{"formula": "α-GaN", "case": "manganese-vacancy pair (Mn_Ga–V_Ga), charge +1, spin 2, about C1 symmetry, nucleus: Mn with 4 N at 1.68 to 1.86 Å, part of the defect and with the most spin", "xc": "r2SCAN on HSE06 geometries", "remark": "transition-metal guests' couplings missed their lab check; a state with opposed spins is lower; the ground state is unsure; the orbital term is left out, and may be large", "isotropic ⁵⁵Mn HFC a_iso [MHz]": -30.7, "uniaxial hyperfine parameter b of manganese-55 (defined by A∥ = a + 2b) [MHz]": -16.3}
{"formula": "C", "sg": "Fd-3m", "case": "Mn on C's site, charge 0, spin 1/2, about D2d symmetry, nucleus: Mn with 12 C at 1.76 to 2.57 Å, part of the defect and with the most spin", "xc": "HSE06", "remark": "transition-metal guests' couplings missed their lab check; the orbital term is left out, and may be large", "isotropic ⁵⁵Mn HFC a_iso [MHz]": -26.4, "uniaxial hyperfine parameter b of manganese-55 (defined by A∥ = a + 2b) [MHz]": 134}
{"formula": "BN", "sg": "F-43m", "case": "manganese dopant on a boron site, charge -1, spin 5/2, about Td symmetry, nucleus: Mn with 4 N at 1.86 Å, part of the defect and with the most spin", "xc": "DD-PBE0 on HSE06 geometries", "remark": "transition-metal guests' couplings missed their lab check; the orbital term is left out, and may be large", "isotropic ⁵⁵Mn HFC a_iso [MHz]": -82.0, "uniaxial hyperfine parameter b of manganese-55 (defined by A∥ = a + 2b) [MHz]": 0.00}